DFT results

crystal & space group & functional & remark & result & measured \\
\hline
Y13Co4Ni2 & Immm & DFT-r2SCAN & - & density 5.18 g/cm³; energy above competing phases 75 meV/atom; cohesive energy 4.36 eV/atom; states at Fermi level 0.94 per eV per atom & - \\
MnNbSbO6 & P312 & r2SCAN+U & - & density 5.53 g/cm³ & - \\
Li$_4$(SO$_4$)S & #46 & DFT-r2SCAN & - & formation energy -1.80 eV per atom & - \\
LiBiTe$_2$ & #156 & rev-vdW-DF2 & - & magnetic moment 0.00 μB per atom & - \\
Bi$_4$Al$_3$I$_{13}$ & #8 & r2SCAN+D4 & - & volume 43.7 Å³ per atom & - \\
ErOF & R-3m & DFT-HSE06 & 4f levels left out & calculated band gap 6.91 eV & - \\
Li2ZrV2O5 & C2/c & DFT-r2SCAN & - & formation energy -2.69 eV per atom & - \\
Hg$_2$PtI$_6$ & #14 & r2SCAN+rVV10 & - & formation energy -0.25 eV per atom & - \\
Ni2BeAl & Fm-3m & DFT-r2SCAN & - & shear modulus 56 GPa; Young's modulus 152 GPa & - \\
rhombohedral perovskite lanthanum cobalt oxide & - & DFT-PBE & - & density 7.24 g/cm³; cohesive energy 5.94 eV/atom; states at Fermi level 0.20 per eV per atom & density = 7280 kg/m³, or 7.28 g/cm³ (298 K, theoretical density from lattice constants) \\
FeCoNiSi & #216 & DFT-r2SCAN & - & magnetic moment 0.00 μB per atom & - \\
fresnoite-type Ba$_2$VSi$_2$O$_8$ & - & r2SCAN+U & - & density 4.48 g/cm³; energy above competing phases -11 meV/atom & - \\
FeCoPt & Imm2 & DFT-PBE & - & density 13.18 g/cm³; energy above competing phases 60 meV/atom; cohesive energy 5.25 eV/atom; states at Fermi level 0.94 per eV per atom & - \\
LuYCl6 & R-3 & r2SCAN0 & - & magnetic moment 0.00 μB per atom & - \\
SrTcRhSi$_2$ & #119 & DFT-PBEsol & - & density 6.38 g/cm³; states at Fermi level 0.31 per eV per atom & - \\
Sr2ScGaO5 & Ima2 & DFT-PBE & - & formation energy -2.80 eV per atom & - \\